Computed values

compound; case; functional; remark; result
non-crystalline In–Ga–Zn oxide with [In]:[Ga]:[Zn] = 1:4:1; "O atom (bonded to 1 In and 2 Ga; 2.51 Å from the defect) at an O vacancy holding two H (charge 0; as two H on metals; the missing O was bonded to 2 Ga and 1 Zn; nearest metals Ga at 1.8 Å, Ga at 2.4 Å, Zn at 2.6 Å, Ga at 3.0 Å and Ga at 3.6 Å)"; HSE06 on r2SCAN geometries; "such values missed their lab check; a learned potential made the glass; includes a lasting rearrangement of the glass"; quadrupole coupling C_Q of ¹⁷O 4.98 MHz
amorphous In-Ga-Zn oxide (In:Ga:Zn = 2:1:3); "O atom (bonded to 1 In and 3 Zn; 2.91 Å from the defect) at an O vacancy holding one H (charge +1; as H on metal; the missing O was bonded to 1 In, 1 Ga and 2 Zn; nearest metals Zn at 1.8 Å, Zn at 1.9 Å, In at 2.2 Å, Ga at 2.3 Å and Zn at 3.4 Å)"; r²SCAN; "such values missed their lab check; a learned potential made the glass"; "quadrupole coupling C_Q of ¹⁷O 3.12 MHz; field-gradient asymmetry η 0.04"
non-crystalline In–Ga–Zn oxide with [In]:[Ga]:[Zn] = 2:3:1; "O atom (bonded to 3 In; 2.85 Å from the defect) at interstitial H (charge -1; as a hydroxyl; nearest metals Ga at 2.5 Å, In at 2.7 Å, In at 2.8 Å, In at 3.0 Å and Ga at 3.0 Å)"; HSE06 on r2SCAN geometries; "such values missed their lab check; a learned potential made the glass; it may ionize in a larger cell; metals trap two of the electrons, and in HSE06 such forms are almost never as stable as charge +1"; quadrupole coupling C_Q of ¹⁷O 4.58 MHz
amorphous InZnO_x (In/Zn = 5/1); "O atom (bonded to 3 In and 1 Zn; 3.02 Å from the defect) at an O vacancy holding one H (charge -1; as H on metal; the missing O was bonded to 3 In; nearest metals In at 1.8 Å, In at 2.1 Å, In at 2.4 Å, In at 3.4 Å and In at 3.6 Å)"; HSE06 on r2SCAN geometries; "such values missed their lab check; a learned potential made the glass; it may ionize in a larger cell; metals trap two of the electrons, and in HSE06 such forms are almost never as stable as charge +1"; quadrupole coupling C_Q of ¹⁷O 1.18 MHz
amorphous GaZnO_x (Ga/Zn = 1/2); "O atom (bonded to 4 Zn; 3.67 Å from the defect) at an O vacancy (charge +2; the missing O was bonded to 1 Ga and 2 Zn; nearest metals Zn at 2.4 Å, Ga at 2.4 Å, Zn at 3.0 Å, Zn at 3.2 Å and Zn at 3.5 Å)"; r²SCAN; "such values missed their lab check; a learned potential made the glass"; "quadrupole coupling C_Q of ¹⁷O -2.70 MHz; field-gradient asymmetry η 0.72"
amorphous Ga2O3; "O atom (bonded to 3 Ga; 3.19 Å from the defect) at an O vacancy holding one H (charge -1; as H on metal; the missing O was bonded to 3 Ga; nearest metals Ga at 1.5 Å, Ga at 1.7 Å, Ga at 2.0 Å, Ga at 3.1 Å and Ga at 3.3 Å)"; r²SCAN; "such values missed their lab check; a learned potential made the glass; metals trap two of the electrons"; "quadrupole coupling C_Q of ¹⁷O 5.80 MHz; field-gradient asymmetry η 0.32"
amorphous GaZnO_x (Ga/Zn = 1/5); "O atom (bonded to 4 Zn; 2.91 Å from the defect) at an O vacancy (charge 0; the missing O was bonded to 1 Ga and 3 Zn; nearest metals Zn at 1.4 Å, Zn at 1.8 Å, Zn at 1.9 Å, Ga at 3.0 Å and Zn at 3.4 Å)"; r²SCAN; "such values missed their lab check; a learned potential made the glass; includes a lasting rearrangement of the glass"; "quadrupole coupling C_Q of ¹⁷O 0.73 MHz; field-gradient asymmetry η 0.56"
non-crystalline In–Ga–Zn oxide with [In]:[Ga]:[Zn] = 1:2:1; "O atom (bonded to 1 In and 2 Ga; 3.30 Å from the defect) at an O vacancy (charge 0; the missing O was bonded to 1 In and 2 Ga; nearest metals Ga at 1.6 Å, Ga at 1.6 Å, In at 2.9 Å, Ga at 3.1 Å and Zn at 3.1 Å)"; r²SCAN; "such values missed their lab check; a learned potential made the glass"; "quadrupole coupling C_Q of ¹⁷O 6.02 MHz; field-gradient asymmetry η 0.25"
non-crystalline In–Ga–Zn oxide with [In]:[Ga]:[Zn] = 3:1:1; "O atom (bonded to 4 In; 2.93 Å from the defect) at an O vacancy with one H 2.1 Å away (charge -1; as H on metal; the missing O was bonded to 1 In and 3 Zn; the metals nearest to the vacant site are Zn at 1.6 Å, Zn at 1.9 Å, In at 2.0 Å, Zn at 2.7 Å and Zn at 3.3 Å)"; r²SCAN; "such values missed their lab check; a learned potential made the glass; it may ionize in a larger cell; metals trap two of the electrons, and in HSE06 such forms are almost never as stable as charge +1"; "quadrupole coupling C_Q of ¹⁷O 1.85 MHz; field-gradient asymmetry η 0.82"
non-crystalline In–Ga–Zn oxide with [In]:[Ga]:[Zn] = 1:1:2; "O atom (bonded to 1 Ga and 3 Zn; 3.59 Å from the defect) at interstitial H (charge -1; as a hydroxyl; nearest metals Ga at 2.3 Å, Ga at 2.4 Å, In at 2.8 Å, In at 2.8 Å and Zn at 2.9 Å)"; r²SCAN; "such values missed their lab check; a learned potential made the glass; it may ionize in a larger cell; metals trap two of the electrons, and in HSE06 such forms are almost never as stable as charge +1; includes a lasting rearrangement of the glass"; "quadrupole coupling C_Q of ¹⁷O 2.09 MHz; field-gradient asymmetry η 0.87"
amorphous form of In₂O₃; O atom (bonded to 3 In at 2.04 to 2.11 Å) (the lower in coupling of 2 such), pristine structure from quench run 7; r2SCAN with semicore states; "such values missed their lab check; a learned potential made the glass"; quadrupole coupling C_Q of ¹⁷O 5.02 MHz
amorphous InZnO_x (In/Zn = 2/1); "O atom (bonded to 4 In; 2.72 Å from the defect) at interstitial H (charge +1; as a hydroxyl; nearest metals In at 2.6 Å, In at 2.6 Å, In at 2.9 Å, In at 3.4 Å and In at 3.5 Å)"; LAK on r2SCAN geometries; "such values missed their lab check; a learned potential made the glass"; quadrupole coupling C_Q of ¹⁷O 2.93 MHz
non-crystalline In–Ga–Zn oxide with [In]:[Ga]:[Zn] = 1:3:2; O atom (bonded to 1 In, 1 Ga and 1 Zn at 1.82 to 2.08 Å), pristine structure from quench run 8; r2SCAN with semicore states; "such values missed their lab check; a learned potential made the glass"; quadrupole coupling C_Q of ¹⁷O 4.36 MHz
amorphous InZnO_x (In/Zn = 1/5); "O atom (neighbours Zn at 2.07 Å (which has 3 O), Zn at 2.11 Å (5 O), Zn at 2.11 Å (4 O), Zn at 2.14 Å (4 O), In at 2.24 Å (6 O); 2.58 Å from the defect) at an O vacancy (charge 0; the missing O was bonded to 4 Zn; nearest metals Zn at 1.7 Å, Zn at 1.7 Å, Zn at 1.8 Å, Zn at 2.4 Å and Zn at 3.2 Å)"; HSE06 on r2SCAN geometries; "such values missed their lab check; a learned potential made the glass"; "quadrupole coupling C_Q of ¹⁷O -1.75 MHz; field-gradient asymmetry η 0.64"
amorphous In-Ga oxide (In:Ga = 1:2); "O atom (bonded to 3 In and 1 Ga; 3.12 Å from the defect) at interstitial H (charge -1; as H on metal; nearest metals Ga at 1.7 Å, In at 1.9 Å, Ga at 3.0 Å, Ga at 3.3 Å and In at 3.3 Å)"; r²SCAN; "such values missed their lab check; a learned potential made the glass; usually not the lowest form at this charge"; "quadrupole coupling C_Q of ¹⁷O -2.97 MHz; field-gradient asymmetry η 0.16"
amorphous InZnO_x (In/Zn = 1/3); "O atom (bonded to 2 In and 1 Zn; 3.86 Å from the defect) at an O vacancy (charge +2; the missing O was bonded to 1 In and 3 Zn; nearest metals Zn at 2.3 Å, Zn at 2.3 Å, Zn at 2.5 Å, In at 2.5 Å and Zn at 3.1 Å)"; LAK on r2SCAN geometries; "such values missed their lab check; a learned potential made the glass; includes a lasting rearrangement of the glass"; quadrupole coupling C_Q of ¹⁷O 5.15 MHz
amorphous GaZnO_x (Ga/Zn = 5/1); O atom (bonded to 2 Ga and 1 Zn at 1.81 to 1.96 Å), pristine structure from quench run 5; LAK on r2SCAN geometries; "such values missed their lab check; a learned potential made the glass"; quadrupole coupling C_Q of ¹⁷O 4.49 MHz
amorphous InZnO_x (In/Zn = 1/1); "O atom (bonded to 3 In and 1 Zn; 3.28 Å from the defect) at interstitial H (charge -1; as a hydroxyl; nearest metals Zn at 2.5 Å, Zn at 2.7 Å, In at 2.8 Å, In at 2.8 Å and In at 3.0 Å)"; HSE06 on r2SCAN geometries; "such values missed their lab check; a learned potential made the glass; it may ionize in a larger cell; metals trap two of the electrons, and in HSE06 such forms are almost never as stable as charge +1; the sign means little, as η is near 1"; quadrupole coupling C_Q of ¹⁷O -2.67 MHz
non-crystalline In–Ga–Zn oxide with [In]:[Ga]:[Zn] = 5:1:6; O atom (bonded to 2 In and 2 Zn at 2.06 to 2.17 Å), pristine structure from quench run 6; r2SCAN with semicore states; "such values missed their lab check; a learned potential made the glass"; quadrupole coupling C_Q of ¹⁷O -1.94 MHz
amorphous In-Ga-Zn oxide (In:Ga:Zn = 2:1:2); O atom (bonded to 1 In, 1 Ga and 1 Zn at 1.86 to 2.14 Å), defect-free, quenched sample 5; LAK on r2SCAN geometries; "such values missed their lab check; a learned potential made the glass"; quadrupole coupling C_Q of ¹⁷O 4.91 MHz
amorphous InZnO_x (In/Zn = 1/2); "O atom (bonded to 4 Zn; 3.68 Å from the defect) at interstitial H (charge -1; as a hydroxyl; nearest metals Zn at 2.2 Å, Zn at 2.4 Å, Zn at 2.5 Å, Zn at 2.5 Å and Zn at 2.6 Å)"; HSE06 on r2SCAN geometries; "such values missed their lab check; a learned potential made the glass; it may ionize in a larger cell; metals trap two of the electrons, and in HSE06 such forms are almost never as stable as charge +1; includes a lasting rearrangement of the glass"; quadrupole coupling C_Q of ¹⁷O -3.70 MHz
non-crystalline In–Ga–Zn oxide with [In]:[Ga]:[Zn] = 10:1:1; "O atom (bonded to 2 In and 1 Zn; 3.08 Å from the defect) at an O vacancy holding one H (charge +1; as H on metal; the missing O was bonded to 3 In and 1 Ga; nearest metals Ga at 1.8 Å, In at 2.2 Å, In at 2.5 Å, In at 2.8 Å and In at 3.6 Å)"; r²SCAN; "such values missed their lab check; a learned potential made the glass; the structure isn't a minimum in HSE06"; "quadrupole coupling C_Q of ¹⁷O 3.53 MHz; field-gradient asymmetry η 0.50"
amorphous InGaO_x (In/Ga = 1/5); O atom (bonded to 1 In and 2 Ga at 1.82 to 2.05 Å), pristine structure from quench run 8; r2SCAN with semicore states; "such values missed their lab check; a learned potential made the glass"; quadrupole coupling C_Q of ¹⁷O 4.58 MHz
amorphous GaZnO_x (Ga/Zn = 1/1); "O atom (bonded to 2 Ga and 1 Zn; 3.65 Å from the defect) at interstitial H (charge -1; as H on metal; nearest metals Zn at 1.6 Å, Zn at 1.8 Å, Ga at 2.8 Å, Zn at 2.9 Å and Zn at 2.9 Å)"; LAK on r2SCAN geometries; "such values missed their lab check; a learned potential made the glass; usually not the lowest form at this charge"; quadrupole coupling C_Q of ¹⁷O 5.44 MHz